{"compound": "amorphous In-Ga-Zn oxide (In:Ga:Zn = 1:4:1)", "system": "Ga atom (with a share of the trapped electrons; neighbours O at 1.79, 1.99 and 2.15 Å; nearest metal In at 2.63 Å; 1.9 Å from the defect) at an O vacancy holding one H (charge -1; as H on metal; the missing O was bonded to 1 In and 2 Ga; nearest metals In at 1.7 Å, Ga at 1.9 Å, Ga at 1.9 Å, Ga at 3.2 Å and Ga at 3.6 Å)", "method": "r2SCAN", "remark": "a learned potential made the glass; metals trap two of the electrons, and in HSE06 such forms are almost never as stable as charge +1", "defect-induced increase in the s-electron population of the atom's sphere": 0.16}
{"compound": "amorphous ternary oxide containing indium and zinc in a mole ratio of 1 to 2", "system": "Zn atom (with a share of the trapped electrons; neighbours O at 1.98, 2.03 and 2.04 Å; nearest metal Zn at 2.35 Å; 2.24 Å from the defect) at interstitial H (charge -1; as a hydroxyl; nearest metals Zn at 2.2 Å, In at 2.5 Å, Zn at 2.5 Å, Zn at 2.6 Å and Zn at 2.7 Å)", "method": "r2SCAN", "remark": "a learned potential made the glass; it may ionize in a larger cell; metals trap two of the electrons, and in HSE06 such forms are almost never as stable as charge +1; includes a lasting rearrangement of the glass", "defect-induced increase in the s-electron population of the atom's sphere": 0.06}
{"compound": "amorphous ternary oxide containing indium and gallium in a mole ratio of 2 to 1", "system": "Ga atom (with a share of the trapped electrons; neighbours O at 1.85, 1.88 and 1.90 Å; nearest metal In at 2.62 Å; 2.1 Å from the defect) at an O vacancy holding one H (charge -1; as H on metal; the missing O was bonded to 1 In and 2 Ga; nearest metals In at 1.5 Å, Ga at 2.1 Å, Ga at 2.1 Å, In at 3.2 Å and Ga at 3.4 Å)", "method": "r2SCAN", "remark": "a learned potential made the glass; the structure isn't a minimum in HSE06; it may ionize in a larger cell; metals trap two of the electrons, and in HSE06 such forms are almost never as stable as charge +1", "defect-induced increase in the s-electron population of the atom's sphere": 0.09}
{"compound": "amorphous In-Zn oxide (In:Zn = 1:1)", "system": "In atom (with a share of the trapped electrons; neighbours O at 2.09, 2.10 and 2.18 Å; nearest metal In at 2.96 Å; 3.32 Å from the defect) at interstitial H (charge -1; as a hydroxyl; nearest metals Zn at 2.6 Å, Zn at 2.6 Å, In at 2.7 Å, In at 2.7 Å and Zn at 3.0 Å)", "method": "r2SCAN", "remark": "a learned potential made the glass; it may ionize in a larger cell; metals trap two of the electrons, and in HSE06 such forms are almost never as stable as charge +1; includes a lasting rearrangement of the glass", "defect-induced increase in the s-electron population of the atom's sphere": 0.13}